First-principles data

When Ca2HfOS3 (space group Immm) is calculated with LAK, the formation energy is -2.4 eV/atom.

When Ga2ZnGeN4 (space group I-4) is calculated with PET-OMAD-S (machine-learned potential), the formation energy is -0.5 eV/atom.

We ran HSE on ScPt<sub>2</sub>In (space group Cmcm) and found that its formation energy is -1.1 eV/atom.

When SrInSnH (space group P3m1) is calculated with MACE-MPA-0 (machine-learned potential), the formation energy is -0.4 eV/atom.